Within r2SCAN ΔSCF on r2SCAN+rVV10 geometries, a surface Ga atom (bonded to 5 O; 4.4 Å below the adsorbate-free surface's top heavy atom) beside reacted GaCl3 (split into Cl2Ga (on O) and Cl (on Zn)) on a-InGaZnO4 with OH coverage of 6.9 nm⁻² (coverage 0.86 per nm²) (remark: its lab check passed, but had no case like this; one small patch, and a learned potential made the glass; the surface is metastable, as it has a lower form; other products may be lower) is found to have a ΔE_B(Ga 2p3/2) relative to the substrate line of 0.18 eV, an initial-state contribution to the substrate-referenced gallium 2p3/2 binding-energy shift of 0.05 eV and a Ga 2p3/2 XPS shift due to final-state effects, measured from the substrate's own peak of 0.13 eV.